With DFT (r2SCAN), we obtain for an O atom (bonded to 2 In and 2 Ga; 2.97 Å from the defect) at an O vacancy holding one H (charge -1; as H on metal; the missing O was bonded to 3 Ga; nearest metals Ga at 1.9 Å, Ga at 2.1 Å, Ga at 2.4 Å, Ga at 2.7 Å and Ga at 3.4 Å) in a-InGaO (In:Ga = 1:2) (remark: such values missed their lab check; a learned potential made the glass; it may ionize in a larger cell; metals trap two of the electrons, and in HSE06 such forms are almost never as stable as charge +1) a quadrupole coupling C_Q of ¹⁷O of 3.10 MHz and a field-gradient asymmetry η of 0.77. With DFT (r2SCAN), we obtain for dissolved Ca in intermetallic ScAl (#221) (rich limits set by the pure elements or spontaneous vacancies, ignoring other compounds) (remark: this method missed its lab check; this route is in doubt) an equilibrium activation energy of diffusion by Sc vacancies, from its most stable site (Sc-rich) of 2.90 eV, an equilibrium activation energy of diffusion by Al vacancies, from its most stable site (Sc-rich) of 3.51 eV, an equilibrium activation energy of diffusion by Sc vacancies, from its most stable site (Al-rich) of 1.91 eV and an equilibrium activation energy of diffusion by Al vacancies, from its most stable site (Al-rich) of 6.46 eV.